According to LC-ωPBE-D3(BJ)/SMD//B3LYP-D4 with no outer waters, the ligand-exchange equilibrium [WO$_{3}$(OH)]⁻ + C$_{4}$H$_{6}$O$_{5}$ ⇌ [WO$_{2}$(C$_{4}$H$_{4}$O$_{5}$)(OH)]⁻ + H$_{2}$O in water (ligand, in any protonation state: L-malate) (remark: not checked against measurements, and ωB97M-V/SMD's mean absolute error on binding constants is 9.3 log units) has a log K at 25 °C of 8.5.
According to PBE0-D3(BJ)/SMD//B3LYP-D4 with no outer waters, the complexation reaction [MoO(OH)$_{3}$(H$_{2}$O)] + H$_{3}$PO$_{4}$ → [MoO(H$_{2}$PO$_{4}$)(OH)$_{2}$(H$_{2}$O)$_{2}$] in water (ligand, in any protonation state: phosphate) (remark: not checked against measurements, and ωB97M-V/SMD's mean absolute error on binding constants is 9.3 log units) has a log K at 25 °C of 4.8.
At the r2SCAN-D4/SMD//B3LYP-D4 with 12 explicit outer waters level, the aqueous equilibrium [Hf(OH)4(H2O)2] + C4H6O4 ⇌ [Hf(C4H4O4)(OH)2(H2O)2] + 2 H2O (ligand, in any protonation state: succinate) (remark: not checked against measurements, and ωB97M-V/SMD's mean absolute error on binding constants is 2.5 log units) shows a log K at 25 °C of 4.4.
At the ωB97M-V/SMD//B3LYP-D4 with 12 explicit outer waters level, the aqueous speciation reaction [TeF$_{2}$(OH)$_{2}$(H$_{2}$O)] + HF = [TeF$_{3}$(OH)(H$_{2}$O)] + H$_{2}$O (remark: not checked against measurements, and ωB97M-V/SMD's mean absolute error on binding constants is 2.5 log units) shows a log K at 25 °C of -0.4 and a ΔG° of reaction at 25 °C of 2.4 kJ mol⁻¹.
At the ωB97M-V/C-PCM//B3LYP-D4 with no outer waters level, the reaction [Hf(HPO$_{4}$)(OH)$_{4}$(H$_{2}$O)]²⁻ + H$_{3}$PO$_{4}$ ⇌ [Hf(HPO$_{4}$)(H$_{2}$PO$_{4}$)(OH)$_{3}$(H$_{2}$O)]²⁻ + H$_{2}$O in aqueous solution (ligand, in any protonation state: phosphate) (remark: not checked against measurements, and ωB97M-V/SMD's mean absolute error on binding constants is 9.3 log units) shows a log K at 25 °C of 14.9.
According to LC-ωPBE-D3(BJ)/SMD//B3LYP-D4 with no outer waters, the binding of neutral C$_{6}$H$_{6}$O$_{3}$ to [Zr(OH)$_{4}$(H$_{2}$O)$_{2}$] in water yielding [Zr(C$_{6}$H$_{5}$O$_{3}$)(OH)$_{3}$(H$_{2}$O)] and 2 H$_{2}$O (ligand, in any protonation state: maltolate) (remark: not checked against measurements, and ωB97M-V/SMD's mean absolute error on binding constants is 9.3 log units) has a log K at 25 °C of 8.9.
At the r2SCAN-D4/SMD//B3LYP-D4 with 12 explicit outer waters level, the binding of neutral C$_{3}$H$_{4}$O$_{4}$ to [Mo(OH)$_{4}$(H$_{2}$O)$_{2}$] in water yielding [MoO(C$_{3}$H$_{2}$O$_{4}$)(H$_{2}$O)$_{3}$] and 2 H$_{2}$O (ligand, in any protonation state: malonate) (remark: not checked against measurements, and ωB97M-V/SMD's mean absolute error on binding constants is 2.5 log units) shows a log K at 25 °C of -0.4.
According to ωB97M-V/SMD//B3LYP-D4 with 12 explicit outer waters plus a DLPNO-CCSD(T) correction found without them, the ligand-exchange equilibrium [Zr(OH)$_{2}$(H$_{2}$O)$_{6}$]²⁺ + C$_{2}$H$_{4}$O$_{3}$ ⇌ [Zr(C$_{2}$H$_{3}$O$_{3}$)(OH)(H$_{2}$O)$_{5}$]²⁺ + 2 H$_{2}$O in water (ligand, in any protonation state: glycolate) (remark: not checked against measurements, and ωB97M-V/SMD's mean absolute error on binding constants is 2.5 log units) has a log K at 25 °C of 8.0.
According to r2SCAN-D4/SMD//B3LYP-D4 with 12 explicit outer waters, the binding of neutral C$_{6}$H$_{8}$O$_{7}$ to [Mo(OH)$_{4}$(H$_{2}$O)$_{2}$] in water yielding [Mo(C$_{6}$H$_{6}$O$_{7}$)(OH)$_{2}$(H$_{2}$O)] and 3 H$_{2}$O (ligand, in any protonation state: citrate) (remark: not checked against measurements, and ωB97M-V/SMD's mean absolute error on binding constants is 2.5 log units) has a log K at 25 °C of 9.3.
At the DLPNO-CCSD(T)/CBS//B3LYP-D4 plus ωB97M-V/SMD solvation with no outer waters level, the aqueous equilibrium [WO$_{3}$(OH)]⁻ + C$_{6}$H$_{6}$O$_{3}$ ⇌ [WO$_{2}$(C$_{6}$H$_{5}$O$_{3}$)(OH)$_{2}$]⁻ (ligand, in any protonation state: maltolate) (remark: not checked against measurements, and ωB97M-V/SMD's mean absolute error on binding constants is 9.3 log units) shows a log K at 25 °C of 2.6.
According to r2SCAN-D4/SMD//B3LYP-D4 with no outer waters, the reaction [Ge(C$_{2}$H$_{3}$O$_{2}$)(OH)$_{5}$]²⁻ + C$_{2}$H$_{4}$O$_{2}$ ⇌ [Ge(C$_{2}$H$_{3}$O$_{2}$)$_{2}$(OH)$_{4}$]²⁻ + H$_{2}$O in aqueous solution (ligand, in any protonation state: acetate) (remark: not checked against measurements, and ωB97M-V/SMD's mean absolute error on binding constants is 9.3 log units) has a log K at 25 °C of 4.1.
According to PBE0-D3(BJ)/SMD//B3LYP-D4 with no outer waters, the ligand-exchange equilibrium [TiO(H$_{2}$O)$_{5}$]²⁺ + C$_{2}$H$_{5}$NO$_{2}$ ⇌ [Ti(C$_{2}$H$_{4}$NO$_{2}$)(OH)(H$_{2}$O)$_{3}$]²⁺ + 2 H$_{2}$O in water (ligand, in any protonation state: acetohydroxamate) (remark: not checked against measurements, and ωB97M-V/SMD's mean absolute error on binding constants is 9.3 log units) has a log K at 25 °C of 5.5.
At the ωB97M-V/C-PCM//B3LYP-D4 with no outer waters level, the reaction [Hf(OH)$_{6}$]²⁻ + C$_{2}$H$_{6}$O$_{2}$ ⇌ [Hf(C$_{2}$H$_{5}$O$_{2}$)(OH)$_{5}$]²⁻ + H$_{2}$O in aqueous solution (ligand, in any protonation state: ethylene glycol) (remark: not checked against measurements, and ωB97M-V/SMD's mean absolute error on binding constants is 9.3 log units) shows a log K at 25 °C of 2.6.
According to r2SCAN-D4/SMD//B3LYP-D4 with 12 explicit outer waters, the uptake of dissolved H$_{3}$PO$_{4}$ by the aqueous [VO$_{2}$(H$_{3}$PO$_{4}$)(H$_{2}$O)$_{3}$]⁺ cation to form [VO(H$_{2}$PO$_{4}$)(H$_{3}$PO$_{4}$)(OH)(H$_{2}$O)$_{2}$]⁺ with loss of one H$_{2}$O (ligand, in any protonation state: phosphate) (remark: not checked against measurements, and ωB97M-V/SMD's mean absolute error on binding constants is 2.5 log units; a species often fell apart among outer waters) has a log K at 25 °C of -0.7.
According to LC-ωPBE-D3(BJ)/SMD//B3LYP-D4 with no outer waters, the ligand-exchange equilibrium [WO$_{2}$(C$_{2}$H$_{3}$O$_{2}$)(OH)$_{2}$(H$_{2}$O)]⁻ + C$_{2}$H$_{4}$O$_{2}$ ⇌ [WO$_{2}$(C$_{2}$H$_{3}$O$_{2}$)$_{2}$(OH)(H$_{2}$O)]⁻ + H$_{2}$O in water (ligand, in any protonation state: acetate) (remark: not checked against measurements, and ωB97M-V/SMD's mean absolute error on binding constants is 9.3 log units) has a log K at 25 °C of -1.4.
At the ωB97M-V/SMD//B3LYP-D4 with 12 explicit outer waters level, the formation of [Ta(C$_{6}$H$_{4}$O$_{2}$)$_{2}$(OH)$_{2}$]⁻ and 2 H$_{2}$O from [TaO(C$_{6}$H$_{4}$O$_{2}$)(OH)$_{2}$(H$_{2}$O)]⁻ and C$_{6}$H$_{6}$O$_{2}$ in water (ligand, in any protonation state: catecholate) (remark: not checked against measurements, and ωB97M-V/SMD's mean absolute error on binding constants is 2.5 log units) shows a log K at 25 °C of 5.8 and a ΔG° of reaction at 25 °C of -32.9 kJ mol⁻¹.
According to ωB97M-V/C-PCM//B3LYP-D4 with no outer waters, the aqueous speciation reaction [NbO(C$_{2}$H$_{4}$NO$_{2}$)(OH)$_{2}$(H$_{2}$O)] + C$_{2}$H$_{5}$NO$_{2}$ = [NbO(C$_{2}$H$_{4}$NO$_{2}$)(C$_{2}$H$_{5}$NO$_{2}$)(OH)$_{2}$] + H$_{2}$O (ligand, in any protonation state: glycinate) (remark: not checked against measurements, and ωB97M-V/SMD's mean absolute error on binding constants is 9.3 log units) has a log K at 25 °C of 2.7.
According to r2SCAN-D4/SMD//B3LYP-D4 with no outer waters, the aqueous speciation reaction [RuO(OH)$_{4}$] + C$_{2}$H$_{5}$NO$_{2}$ = [RuO$_{3}$(C$_{2}$H$_{5}$NO$_{2}$)(H$_{2}$O)] + H$_{2}$O (ligand, in any protonation state: glycinate) (remark: not checked against measurements, and ωB97M-V/SMD's mean absolute error on binding constants is 9.3 log units) has a log K at 25 °C of -0.8.
According to ωB97M-V/SMD//B3LYP-D4 with no outer waters, the aqueous equilibrium [WO4]²⁻ + C9H7NO ⇌ [WO3(C9H6NO)(OH)]²⁻ (ligand, in any protonation state: 8-hydroxyquinolinate) (remark: not checked against measurements, and ωB97M-V/SMD's mean absolute error on binding constants is 9.3 log units) has a log K at 25 °C of -2.3 and a ΔG° of reaction at 25 °C of 12.9 kJ mol⁻¹.
According to PBE0-D3(BJ)/SMD//B3LYP-D4 with no outer waters, the substitution equilibrium [Ge(OH)$_{6}$]²⁻ + C$_{2}$H$_{6}$O$_{2}$ ⇄ [Ge(C$_{2}$H$_{4}$O$_{2}$)(OH)$_{4}$]²⁻ + 2 H$_{2}$O in aqueous medium (ligand, in any protonation state: ethylene glycol) (remark: not checked against measurements, and ωB97M-V/SMD's mean absolute error on binding constants is 9.3 log units) has a log K at 25 °C of 3.7.
According to ωB97M-V/C-PCM//B3LYP-D4 with no outer waters, the aqueous speciation reaction [Ti(C$_{2}$O$_{4}$)(OH)$_{2}$(H$_{2}$O)$_{2}$] + C$_{2}$H$_{2}$O$_{4}$ = [Ti(C$_{2}$O$_{4}$)$_{2}$(H$_{2}$O)$_{3}$] + H$_{2}$O (ligand, in any protonation state: oxalate) (remark: not checked against measurements, and ωB97M-V/SMD's mean absolute error on binding constants is 9.3 log units) has a log K at 25 °C of -3.4.